First-principles data

## hexagonal SrRh₆B₄ [P6/mmm]
r2SCAN results
real part of the relative permittivity at 633 nm: -2.5
imaginary part of the dielectric constant at a wavelength of 633 nm: 15

## Mn3O2F4 [C2]
r²SCAN+U results
Mn 3d orbital occupancy per atom: 4.9
centre of gravity of the occupied Mn 3d states with respect to the top of the valence band: -3.81 eV
O 2p orbital occupancy per atom: 5.1
centre of gravity of the occupied O 2p states with respect to the top of the valence band: -3.73 eV
F 2p orbital occupancy per atom: 5.7
centre of gravity of the occupied F 2p states with respect to the top of the valence band: -5.60 eV

## tetragonal Nb₄FeBi₂ [I4/mcm]
r2SCAN results
principal EFG component Vzz at the Nb site: 7.04 ×10²¹ V/m²
Nb quadrupolar asymmetry parameter ηQ: 0.77
magnitude of CQ(Nb): 54.5 MHz
highest Nb NQR frequency: 8.63 MHz
principal EFG component Vzz at the Fe site: -1.18 ×10²¹ V/m²
Fe quadrupolar asymmetry parameter ηQ: 0.00

## monoclinic La₂GaGe [P2₁/m]
r2SCAN results
free-carrier plasma frequency: 2.19 eV
Fermi velocity vF (rms): 3.81 ×10⁵ m/s
electrical resistivity times electron MFP: 41.0 ×10⁻¹⁶ Ω m²
smallest intraband plasma frequency: 1.01 eV
maximum plasma energy ħω_p: 3.14 eV
best-axis ρλ: 20.7 ×10⁻¹⁶ Ω m²